Computed values

CuSn4 [Ccce], (110) surface, 5.7 Å film | DFT-PBE | density of states within about 0.2 eV of the Fermi energy 0.408 states/eV per atom
indium monobismuthide [P4/nmm, no. 129], (100) surface, slab thickness = 7.3 Å | DFT-PBEsol | nearest-neighbor distance averaged over all atoms 3.184 Å | separation of the film's two opposite outermost atomic planes 4.813 Å | shortest interatomic contact 3.123 Å